First-principles data

compound & symmetry & method & result \\
\hline
Rb2Zn3O4 & C2/c & DFT (r2SCAN) & hole mass (at 8° from the normal to the bc plane) 1.7 m_e; hole mass (along b) 2.3 m_e; hole mass (at 8° from c) 3.1 m_e \\
PbCrVO5 & C2/c & r2SCAN+U & hole mass (at 2° from c) 2.6 m_e; hole mass (along b) 31 m_e; hole mass (at 2° from the normal to the bc plane) 42 m_e \\
Cr2(PO4)I & P21/c & r2SCAN+U & hole mass (at 4° from a) 10 m_e; hole mass (along b) 21 m_e \\
CsCuInCl6 & C2 & r2SCAN+rVV10 & hole mass (at 3° from a) 13 m_e; hole mass (along b) 37 m_e \\
orthorhombic CrVO4 & - & r2SCAN+U & hole mass (along a) 2.2 m_e; hole mass (along c) 3.3 m_e; hole mass (along b) 17 m_e \\
Fe2ScF9 & P-3m1 & r2SCAN+U & hole mass (in the ab plane) 2.9 m_e; hole mass (along c) 3.0 m_e \\
C5H5Cs & Pnma & r2SCAN+rVV10 & hole mass (along c) 4.3 m_e; hole mass (along b) 5.4 m_e; hole mass (along a) 18 m_e \\
12R-PbI2 & - & r2SCAN+rVV10 & hole mass (in the ab plane) 1.4 m_e; hole mass (along c) 0.82 m_e \\
CsPaF6 & R-3 & DFT (r2SCAN) & hole mass (in the ab plane) 4.2 m_e; hole mass (along c) 8.8 m_e \\
RbNaPtH6 & P312 & DFT (r2SCAN) & hole mass (in the ab plane) 1.5 m_e; hole mass (along c) 4.2 m_e \\
Cs2BaIn2Br6 & C2/m & r2SCAN+rVV10 & hole mass (at 10° from the normal to the bc plane) 0.59 m_e; hole mass (at 10° from c) 4.7 m_e; hole mass (along b) 4.8 m_e \\
Ca3Fe2TiO8 & P21 & r2SCAN+U & hole mass (along b) 0.88 m_e; hole mass (along a) 1.5 m_e \\
La2MgS4 & Pnma & r2SCAN+rVV10 & hole mass (along b) 1.6 m_e; hole mass (along a) 2.6 m_e; hole mass (along c) 5.9 m_e \\
Bi4O5F2 & P-1 & DFT (r2SCAN) & hole mass (at 23° from [011]) 0.49 m_e; hole mass (at 29° from the normal to the bc plane) 2.5 m_e; hole mass (at 21° from the normal to the ac plane) 5.6 m_e \\
C15H10BrNO2 & Cc & r2SCAN+rVV10 & hole mass (along c) 4.3 m_e; hole mass (along b) 50 m_e \\
CsKLiH3 & P21/m & DFT (r2SCAN) & hole mass (at 17° from [10−1]) 2.9 m_e; hole mass (along b) 3.2 m_e; hole mass (at 19° from [101]) 14 m_e \\